Q: What does PBEsol on HSE06 geometries give for Ag on Zn's site next to a vacancy of Zn in wurtzite ZnO [P63mc] (charge +1, spin 1, about C1 symmetry, nucleus: Ag with 4 O at 1.89 to 2.25 Å, part of the defect, 4.67 Å from the atom with the most spin) (remark: transition-metal guests' couplings missed their lab check; the ground state is unsure)?
A: The a$_{iso}$(¹⁰⁷Ag) is 4.80 MHz and the b(¹⁰⁷Ag) (A∥ = a + 2b) is 0.09 MHz.

Task: estimate the r2SCAN on HSE06 geometries result for Ag on In's site in bixbyite In2O3 [Ia-3] (charge -1, spin 1/2, on the In site with 6 O at a mean 2.19 Å, about C2 symmetry, nucleus: Ag with 6 O at 2.12 to 2.52 Å, part of the defect and with the most spin) (remark: transition-metal guests' couplings missed their lab check; the orbital term is left out, and may be large).
Answer: a$_{iso}$(¹⁰⁷Ag) 115 MHz and b(¹⁰⁷Ag) (A∥ = a + 2b) 30.6 MHz